Computed values

r2SCAN run on α-Al2O3, substitutional sodium impurity at the aluminum site, M_tot = 2 μ_B at q = 0, M_tot = 1 μ_B at q = -1 (remark: less sure for a partly filled level; this method missed its lab check) finished: transition level ε(0/-1) measured from the VBM = 0.57 eV, transition level ε(0/-1) measured down from the CBM = 6.58 eV
r2SCAN on HSE06 geometries run on AlN, defect pair of a substitutional germanium impurity at the aluminum site and a vacant nitrogen site, charge -1, spin 1/2, about Cs symmetry, nucleus: Al with 3 N at 1.94 to 1.98 Å, with the most spin (remark: this charge is never the stable one; the isotropic part lacks core polarization) finished: a_iso(²⁷Al) = 79.8 MHz, ²⁷Al dipolar hyperfine coupling b (A∥ = a_iso + 2b) = 8.25 MHz